PBE0-D3(BJ)//ωB97X-D3(BJ) gives the gas-phase dissociative ionization e⁻ + Zr(vinyl)(OMe)3 → Zr(OMe)3⁺ + C2H3 + 2 e⁻ (remark: not checked against measurements) a reaction threshold energy from thermochemistry at 0 K of 9.19 eV. ωB97M-V//ωB97X-D3(BJ) gives the gas-phase ion-pair formation e⁻ + Ta(NtBu)(OH)2 → Ta(NtBu)(OH)⁺ + OH⁻ + e⁻ (remark: not checked against measurements) a reaction threshold energy from thermochemistry at 0 K of 10.47 eV. r2SCAN-D4//ωB97X-D3(BJ) gives the gas-phase dissociative ionization e⁻ + GeMe(OMe)3 → Ge(OMe)3⁺ + CH3 + 2 e⁻ (remark: not checked against measurements) a reaction threshold energy from thermochemistry at 0 K of 10.29 eV. r2SCAN-D4//ωB97X-D3(BJ) predicts that the gas-phase ion-pair formation e⁻ + ReO3H → ReO3⁻ + H⁺ + e⁻ (remark: not checked against measurements) has a reaction threshold energy from thermochemistry at 0 K of 13.82 eV. ωB97M-V//ωB97X-D3(BJ) gives the gas-phase dissociative electron attachment e⁻ + TiCl3(NC4H8) → TiCl2(NC4H8)⁻ + Cl (ligand: pyrrolidino) (remark: not checked against measurements) a reaction threshold energy from thermochemistry at 0 K of 2.70 eV. r2SCAN-D4//ωB97X-D3(BJ) gives the electron-attachment-induced cleavage of vapor-phase InH₃(CO) into neutral InH₂(CO) and the atomic hydrogen anion (remark: not checked against measurements) a reaction threshold energy from thermochemistry at 0 K of 2.26 eV. ωB97M-V//ωB97X-D3(BJ) predicts that the gas-phase ion-pair formation e⁻ + NMe2Pr → (CH3)2NCH2CH2⁺ (rearranged) + CH3⁻ + e⁻ (parent molecule: N,N-dimethylpropylamine) (remark: not checked against measurements) has a reaction threshold energy from thermochemistry at 0 K of 8.39 eV. B2GP-PLYP-D3(BJ)//ωB97X-D3(BJ) predicts that the electron-attachment-induced cleavage of vapor-phase SiF₂(NiPr₂) into neutral SiF(NiPr₂) and the atomic fluorine anion (remark: not checked against measurements) has a reaction threshold energy from thermochemistry at 0 K of 1.15 eV. PBE0-D3(BJ)//ωB97X-D3(BJ) predicts that dissociative ionization of gaseous C₆F₆ into C₆F₅ + F⁺ + 2 e⁻ by electron impact (parent molecule: hexafluorobenzene) has a reaction threshold energy from thermochemistry at 0 K of 22.59 eV. r2SCAN-D4//ωB97X-D3(BJ) gives the gas-phase electron-impact dissociative ionization e + W(CO)₅(PH₃) → W(CO)₅⁺ + PH₃ + 2e (remark: not checked against measurements) a reaction threshold energy from thermochemistry at 0 K of 10.18 eV. B2GP-PLYP-D3(BJ)//ωB97X-D3(BJ) predicts that the gas-phase dissociative ionization e⁻ + SiMe2(OtBu) → SiMe(OtBu)⁺ + CH3 + 2 e⁻ (remark: not checked against measurements) has a reaction threshold energy from thermochemistry at 0 K of 9.66 eV. PBE0-D3(BJ)//ωB97X-D3(BJ) predicts that the CoCl₂⁻ + NH₃⁺ ion-pair channel of gas-phase CoCl₂(NH₃) under electron impact (remark: not checked against measurements) has a reaction threshold energy from thermochemistry at 0 K of 8.71 eV. PBE0-D3(BJ)//ωB97X-D3(BJ) predicts that the gas-phase DI channel e⁻ + YBr₂(NH₂) → 2e⁻ + YBr(NH₂)⁺ + Br (remark: not checked against measurements) has a reaction threshold energy from thermochemistry at 0 K of 10.68 eV. CCSD(T)//ωB97X-D3(BJ) predicts that the electron-attachment-induced cleavage of vapor-phase PtS₂ into neutral PtS and the atomic sulfur anion (remark: not checked against measurements) has a reaction threshold energy from thermochemistry at 0 K of 1.44 eV. r2SCAN-D4//ωB97X-D3(BJ) predicts that the gas-phase dissociative electron attachment e⁻ + pyrazole → C3H3N2 (SMILES C1=C[N]N=C1) + H⁻ (remark: not checked against measurements) has a reaction threshold energy from thermochemistry at 0 K of 3.88 eV. PBE0-D3(BJ)//ωB97X-D3(BJ) predicts that the gas-phase dissociative ionization e⁻ + SiH2(iPr) → SiH(iPr)⁺ + H + 2 e⁻ (remark: not checked against measurements) has a reaction threshold energy from thermochemistry at 0 K of 10.62 eV.